Simulation summary

Within PBEsol (partly with r²SCAN force constants) + T-matrix and Boltzmann transport, substitutional W on the Ga site in gallium(III) phosphide (GaP) (q = +1, S = 2/2, without phonon–carrier scattering, n_def = 1×10²⁰ cm⁻³) (remark: the same calculation in r2SCAN missed its lab check on dopants that give free carriers; the defect's scattering is probably a little low; leaves out scattering by the defect's spin or reorientation; from a small supercell, whose images affect the defect strongly) is found to have a lattice thermal conductivity suppression (1 − κ_L/κ_L,0) at 300 K of 66 % and a 300 K thermal resistivity rise due to defects of 20 m K/kW.
Within LAK, beta-strontium disilicide (space group I4_1/amd) (cell and coordinates from the r²SCAN meta-GGA) is found to have an average Fermi velocity of 6.69 ×10⁵ m/s.
Within GGA-PBEsol, Cl in an interstitial position in rhombohedral perovskite lanthanum aluminum oxide (in the lowest-energy configuration along its migration path) (remark: rough, as the host's stress is far from linear; a rival form or path lies close; depends on the cell's size; not checked against measurements) is found to have a relaxation volume in charge state +1 with the Fermi level at the valence band maximum of 26.7 Å³ and a relaxation volume ΔV_rel of the +1 charge state, Fermi energy at the conduction band edge of 25.5 Å³.
Within LAK on r²SCAN geometries, an O atom (bonded to 2 In and 1 Ga; 3.77 Å from the defect) at an O vacancy (charge 0; the missing O was bonded to 2 In and 1 Ga; nearest metals Ga at 1.8 Å, In at 1.8 Å, In at 2.7 Å, Ga at 2.9 Å and Zn at 3.3 Å) in low-density a-InGaZnO4 model with ρ = 5.53 g·cm⁻³ (remark: such values missed their lab check; a learned potential made the glass) is found to have a ¹⁷O quadrupolar coupling constant C_Q of 3.51 MHz.
Within transition-state theory with Eckart tunneling on ωB97M-V//ωB97X-D3(BJ), the gas-phase reaction Ru(C2H5)Cp(CO) + Si(NH2)4 → RuH(NHSi(NH2)3)(C2H5)Cp(CO) (second reactant: a molecular model of an amino group; surface modeled: silicon nitride) (remark: not checked against measurements) is found to have a log10 P_rxn (per collision, T = 100 °C, high-pressure limit) of -18.3, a log10 P_rxn (per collision, T = 200 °C, high-pressure limit) of -15.8, a log10 P_rxn (per collision, T = 300 °C, high-pressure limit) of -14.1 and a log10 P_rxn (per collision, T = 400 °C, high-pressure limit) of -12.9.
PtOBr2 → PtBr2 + O (gas phase) was studied in r²SCAN-D4//ωB97X-D3(BJ) (remark: not checked against measurements; a ground state's spin is unsure), where its bond dissociation energy at 0 K equals 2.99 eV.
Within HSE06-D3(BJ)//r²SCAN+rVV10, the etch step (*N)2(*NH)Si(OH) + HF(g) + H2O(g) → (*N)2(*NH)SiF + H2O(g) + H2O(g) (HF replacing OH, with H2O as the proton's relay) on β-Si3N4(0001) with NH2 and NH coverages of 6.0 and 6.0 nm⁻² (supercell cross-section 1.50 nm²) (remark: not checked against measurements) is found to have an E_coads (both molecules before reaction, negative when bound) of -1.27 eV, a reaction energy ΔE_r (free reactants → free products) of -0.21 eV, an energy of the adsorbed products relative to the separated reactants of -1.18 eV and a combined desorption energy of the two volatile products of 0.97 eV.
Within PBEsol at r²SCAN's lattice, the complex formed by substitutional C on the Al site and an O self-interstitial in alpha-aluminium oxide (space group R-3c) (charge -1, C1 symmetry, local vibrational mode: the highest of 3, shared by the defect's O and C) (remark: its lab check passed, but had no case like this) is found to have a vibrational frequency in the harmonic approximation of 1959 cm^-1.
the reaction H2* → 2 H* on Rh(211) was studied in harmonic transition-state theory on optB88-vdW//rev-vdW-DF2 (remark: the same calculation in rev-vdW-DF2 missed its lab check on barriers; it probably has a faster way to split), where its log10 k_fwd (s⁻¹) at 200 °C equals 13.0, its log10 k_fwd (s⁻¹) at 300 °C equals 13.1, its log10 k_fwd (s⁻¹) at 400 °C equals 13.1, its log₁₀(k_−1/s⁻¹), reverse step, per site with θ = 1 for each reacting adsorbate, T = 300 °C equals 8.9 and its base-10 logarithm of the reactive sticking coefficient at 300 °C equals 0.0.
(Zn, W) co-doped layered hexagonal AlN with 25% Zn and 8.33% W on the cation sites, layers held flat (fully relaxed Al32Zn12W4N48 supercell, one special quasi-random structure) was studied in r²SCAN+rVV10 (remark: an electronic state is unsure), where its Al effective coordination number equals 4.3, its average length of bonds to Al equals 1.937 angstrom, its W effective coordination number equals 4.3, its average length of bonds to W equals 1.940 angstrom, its Zn effective coordination number equals 4.4 and its average length of bonds to Zn equals 2.061 angstrom.
The reaction Hf(NMe2)4 → C8H23HfN4* + H* (by C-H scission; Hf(NMe2)4 = tetrakis(dimethylamido)hafnium) at a full inhibitor layer of butanethiol (bound by BuSH → C4H9* + S* + ½ H2; 2.7 per nm²) on bare (110) face of tungsten (A = 1.48 nm², P = 10 Pa) was studied in transition-state theory on rev-vdW-DF2//r²SCAN+rVV10 (remark: not checked against measurements; assumes that the H is carried off; with estimated vibrations), where its log₁₀ of the net reaction rate per surface site (s⁻¹) at 150 °C, side reactions ignored equals -6.2, its log₁₀ of the net reaction rate per surface site (s⁻¹) at 250 °C, side reactions ignored equals -6.3 and its log₁₀ of the net reaction rate per surface site (s⁻¹) at 350 °C, side reactions ignored equals -6.3.
wurtzite Al0.75Sc0.25N with Mg on 8.33% of the cation sites and Zr on 8.33% of the cation sites (stress-free, one quasi-random Al28Sc12Zr4Mg4N48 cell) was studied in r²SCAN+rVV10, where its Mg effective coordination number equals 3.9, its average length of bonds to Mg equals 2.073 angstrom, its N effective coordination number equals 3.7 and its average length of bonds to N equals 1.959 angstrom.
Within PBEsol (partly with r²SCAN force constants) + T-matrix and Boltzmann transport, substitutional Sn on the Zn site in zinc(II) oxide (ZnO) (charge state +2, free-carrier scattering neglected, defect concentration 1 × 10²⁰ cm⁻³, directionally averaged) (remark: the same calculation in r2SCAN missed its lab check on dopants that give free carriers; the defect's scattering is probably a little low; the change in the bonds probably reaches beyond the atoms calculated) is found to have a κ_ph at 300 K for a 20 nm phonon-boundary scattering length of 8.62 W/mK, a κ_ph at 300 K for a 100 nm phonon-boundary scattering length of 15.4 W/mK and a κ_ph at 300 K for a 1000 nm phonon-boundary scattering length of 23.8 W/mK.
Within GGA-PBEsol, Ta6Ga5 (space group P6_3/mmc) (cell and coordinates from the r²SCAN meta-GGA) is found to have an average Fermi velocity of 3.23 ×10⁵ m/s.
A surface Mo atom (bonded to 10 Mo, and to F of the adsorbate; level with the adsorbate-free surface's top heavy atom; one of 7 alike) beside reacted SF6 (split into S (on Mo) and 6 × F (on Mo)) on adsorbate-free Mo (110) facet (surface coverage 0.89 nm⁻²) was studied in r²SCAN on r²SCAN+rVV10 geometries (remark: other products may be lower), where its initial-state Bader charge of Mo (no core hole) equals 0.27 e, its Bader charge of Mo with the core hole (hole charge included) equals -0.16 e and its difference between the highest and lowest initial-state Mo 3d5/2 shifts of like atoms equals 0.07 eV.
Within LAK on r²SCAN geometries, an O atom (neighbours Ga at 1.85 Å (which has 4 O), Ga at 1.97 Å (5 O), In at 2.13 Å (6 O); 2.36 Å from the defect) at an O vacancy holding one H (charge +1; as H on metal; the missing O was bonded to 2 Ga and 1 Zn; nearest metals Ga at 1.9 Å, Zn at 1.9 Å, Ga at 2.4 Å, Ga at 2.4 Å and Ga at 3.4 Å) in amorphous 2:1:1 indium-gallium-zinc oxide (remark: such values missed their lab check; a learned potential made the glass) is found to have a ¹⁷O quadrupolar coupling constant C_Q of 4.68 MHz and an electric-field-gradient (EFG) asymmetry η of 0.65.
Within harmonic transition-state theory on r²SCAN+rVV10//rev-vdW-DF2, the loss of one F ligand from Al(N(CH3)2)F2* to form Al(N(CH3)2)F* + F* on γ-TiAl(110) (Al-terminated) (remark: the same calculation in rev-vdW-DF2 missed its lab check on barriers; the slab's lower magnetic state isn't used) is found to have a log10 k_fwd (s⁻¹) at 200 °C of 4.9, a log10 k_fwd (s⁻¹) at 300 °C of 6.4, a log10 k_fwd (s⁻¹) at 400 °C of 7.4, a log₁₀(k_−1/s⁻¹), reverse step, per site with θ = 1 for each reacting adsorbate, T = 300 °C of 11.0 and a base-10 logarithm of the reactive sticking coefficient at 300 °C of 0.0.
Within optB88-vdW//rev-vdW-DF2, EtCp adsorbed on Co/Si-terminated CoSi2(110) (remark: the same calculation in rev-vdW-DF2 missed its lab check) is found to have a formation energy relative to CH4(g) and H2(g) of 6.07 eV.
The reaction H2O(g) → OH* + H* (dissociative adsorption) at the two atoms of the upper terrace's last dimer (bare Si and bare Si) on 2×1-reconstructed Si(001) with rebonded SB steps, otherwise H-terminated (periodic surface cell, 4.73 nm²) was studied in r²SCAN+rVV10 (remark: not checked against measurements), where its ΔE_ads before reaction (negative if bound) equals -0.65 eV and its energy change on going from the separated reactants to the product equals -2.71 eV.
the electron-impact fragmentation of IrCl3(OH) gas into the cation IrCl2(OH)⁺ and the atomic anion Cl⁻ was studied in ωB97M-V//ωB97X-D3(BJ) (remark: not checked against measurements), where its thermodynamic threshold (T = 0 K) equals 7.90 eV.
The reaction O-H* + MoO2Br2 → O-MoOBr2(OH)* on TiN(111) capped by 1 ML O in the next-layer N positions, with one in three O bearing H (simulation cell cross-section 0.93 nm²) was studied in r²SCAN+rVV10, where its d(H–O) of the new bond in the product equals 0.99 angstrom and its d(Mo–O) of the new bond in the product equals 2.50 angstrom.
Within rev-vdW-DF2, a parallel bilayer of MoS2 in AbA BcB stacking (at -4% biaxial strain, sites lettered from the bottom, anions in capitals) (remark: not checked against measurements) is found to have an out-of-plane potential difference (top minus bottom, in vacuum) of -46.9 mV, an interlayer C-mode frequency (rigid-layer approximation) of 21.2 cm^-1, an interlayer breathing frequency ω_LB in the rigid-layer model of 35.8 cm^-1, an energy separation of the two uppermost valence bands at the K point of 51 meV and an electrostatic potential offset Δφ of the upper layer relative to the lower (averaged over atomic positions) of -44.7 mV.
Pt in an interstitial position in low quartz (silicon dioxide) (charge +1, spin 1/2, about C2 symmetry, nucleus: Pt with 2 O at 2.05 Å, part of the defect and with the most spin) was studied in DD-PBE0 on HSE06 geometries (remark: transition-metal guests' couplings missed their lab check; the orbital term is left out, and may be large), where its b(¹⁹⁵Pt) (A_∥ = a_iso + 2b) equals 347 MHz.
SrCu2Si2 (space group I4/mmm) (cell and coordinates from the r²SCAN meta-GGA) was studied in HSE06 + Boltzmann transport with a constant mean free path (remark: the same calculation in r2SCAN missed its lab check), where its ordinary Hall effect (OHE) coefficient in a weak a-axis magnetic field at 295 K (negative for electrons) equals 0.514 ×10⁻¹⁰ m³/C, its ordinary Hall resistivity per unit field ρ_H/B at 295 K for weak B along c (negative for electron-like conduction) equals -0.090 ×10⁻¹⁰ m³/C and its ordinary Hall effect (OHE) coefficient averaged over orientations at 295 K (weak field, negative for electrons) equals 0.313 ×10⁻¹⁰ m³/C.
An In atom (bonded to 5 O and 1 H; to 6 O without the defect; 2.22 Å from the defect) at an O vacancy holding one H (charge -1; as H on metal; the missing O was bonded to 1 In, 1 Ga and 1 Zn; nearest metals Ga at 1.9 Å, Zn at 1.9 Å, In at 2.2 Å, In at 3.5 Å and Ga at 3.5 Å) in amorphous 2:1:2 indium-gallium-zinc oxide was studied in r²SCAN (remark: not checked against measurements; a learned potential made the glass; it may ionize in a larger cell; metals trap two of the electrons, and in HSE06 such forms are almost never as stable as charge +1; without the cell's charged background, about 0.2 eV higher per unit of positive charge; with the core hole its sign may differ), where its In 1s XPS binding energy shift (initial-state approximation) referenced to the mean of all In sites in the defect-free film equals -0.01 eV and its defect-induced initial-state shift in the In 1s binding energy of the same atom equals 0.49 eV.
monoclinic ZrO2, space group P21/c, with Gd on 3.12% and Nb on 3.12% of cation sites (fully relaxed Zr30GdNbO64 supercell, one special quasi-random structure) was studied in r²SCAN+rVV10 (remark: not checked against measurements), where its pseudocubic lattice parameter, shortest axis equals 5.132 angstrom, its median of the three pseudocubic lattice parameters equals 5.239 angstrom and its maximum pseudocubic lattice parameter equals 5.288 angstrom.
a 5-layer stack of WS2 in AbA BcB CaC AcA CbC stacking (sites labeled bottom to top, uppercase for anions and lowercase for cations) was studied in HSE06 on r²SCAN+rVV10 geometries (remark: not checked against measurements), where its E_CBM at K w.r.t. the vacuum above the top surface equals -3.946 eV, its contribution of layer 1 from the bottom to the conduction band minimum equals 100 %, its contribution of layer 2 from the bottom to the conduction band minimum equals 0.00 %, its contribution of layer 3 from the bottom to the conduction band minimum equals 0.00 %, its contribution of layer 4 from the bottom to the conduction band minimum equals 0.00 % and its contribution of layer 5 from the bottom to the conduction band minimum equals 0.00 %.
Within harmonic transition-state theory on RPBE//rev-vdW-DF2, the reaction Sc(CH3CH(CH2)CH3)I2* → Sc(CH3C(CH2)CH3)I2* + H* on Al/Sc-terminated Al3Sc(111) (remark: the barrier may be too low, as DFT didn't follow the whole path) is found to have a log10 k_fwd (s⁻¹) at 200 °C of 6.2, a log10 k_fwd (s⁻¹) at 300 °C of 7.4, a log10 k_fwd (s⁻¹) at 400 °C of 8.2 and a log₁₀(k_−1/s⁻¹), reverse step, per site with θ = 1 for each reacting adsorbate, T = 300 °C of 5.8.
Sn on Zn's site in zinc-blende ZnS (space group F-43m) (net spin 1 μB at charge +1 and 0 μB at charge 0) was studied in HISS (remark: such barriers missed their lab check, and real ones can be far lower), where its electron capture barrier E_b (classical, CCD, initial charge state q = +1) equals 0.60 eV, its Marcus barrier for conduction-band electron capture by the +1 charge state equals 0.45 eV, its E_b,p (classical, CC diagram, q = 0 before capture) equals 1.20 eV and its activation barrier for capture of a hole at charge 0, Marcus model equals 0.84 eV.
Within transition-state theory on r²SCAN+rVV10 (no better than guessing on published processes), the initial uptake of MoO2Cl2 after the inhibitor butanethiol (100 Pa; a full layer wherever it stays) on bare Pt(111) as against amorphous HfO2 with 6.7 × 10¹⁴ OH/cm² (precursor partial pressure 10 Pa) (remark: this method missed its lab check on sticking probabilities; first steps on ideal surfaces, not a film's selectivity; one patch of a glass that a learned potential made; the limits are for a further step that takes 1 s or no time; this approach missed its lab check on selectivity; uptake on Pt(111) is rough) is found to have a lower bound on the orders of magnitude by which uptake is faster on Pt(111) than on HfO2 at 250 °C of -24.0 and an upper limit of log10 of the uptake rate on Pt(111) over that on HfO2 at 250 °C of -10.1.
Within optB88-vdW//rev-vdW-DF2, Al(CH3CH(CH2)CH3)(EtCp) adsorbed on Al-terminated RuAl(100) (remark: the same calculation in rev-vdW-DF2 missed its lab check) is found to have an E_f [reference phases: Al(s), CH4(g), H2(g)] of 8.00 eV.
Within r²SCAN, a free-standing 1.09 nm thick (110) film of Ir (space group Fm-3m) (8 atomic layers, with 9.5 Cl atoms/nm² adsorbed in an ordered layer on the top face, 300 K, current along [001]) (remark: not checked against measurements; magnetic here, unlike the bulk, perhaps spuriously; functionals differ widely on its moments; the adsorbed atoms are so close that they probably repel and overlap) is found to have a ballistic conductance per unit width at E − E_F = -0.2 eV of 13.1 G₀/nm, a ballistic conductance per unit width at E − E_F = -0.1 eV of 12.8 G₀/nm, a ballistic conductance per unit width at E − E_F = +0.1 eV of 15.7 G₀/nm and a ballistic conductance per unit width at E − E_F = +0.2 eV of 15.4 G₀/nm.